First-principles data

C15H20Cl2SiZr (space group P-1) / r2SCAN+rVV10 / VB1–VB2 splitting: 0.00 eV
Sr4Sn4O11 (space group P1) / DFT-r2SCAN / VB1–VB2 splitting: 1.98 eV
potassium niobium bromide (K2Nb3Br9) (space group C2/m, monoclinic) / r2SCAN+rVV10 / VB1–VB2 splitting: 0.78 eV
lithium strontium hafnium fluoride (Li2SrHfF8) (space group I-4, tetragonal) / DFT-r2SCAN / VB1–VB2 splitting: 0.00 eV
TaVCo2Sn2 intermetallic (space group Pm, monoclinic) / DFT-r2SCAN / VB1–VB2 splitting: 0.00 eV
lithium magnesium tin arsenide (Li3Mg5SnAs3) (space group R3m, rhombohedral) / DFT-r2SCAN / VB1–VB2 splitting: 0.00 eV
potassium sodium hydride (K2NaH3) (space group P-3m1, trigonal) / DFT-r2SCAN / VB1–VB2 splitting: 0.08 eV
LiSr3SbO6 (space group R-3c, rhombohedral) / DFT-r2SCAN / VB1–VB2 splitting: 0.00 eV
KSr2IO6 (space group P21/c, monoclinic) / DFT-r2SCAN / VB1–VB2 splitting: 0.00 eV
barium scandium sulfide (BaSc2S4) (space group Cmcm, orthorhombic) / DFT-r2SCAN / VB1–VB2 splitting: 0.00 eV
Li3PaBr8 (space group R-3m) / r2SCAN+rVV10 / VB1–VB2 splitting: 0.01 eV
thallium strontium thorium chloride (Tl2SrThCl8) (space group Pmmm, orthorhombic) / r2SCAN+rVV10 / VB1–VB2 splitting: 0.10 eV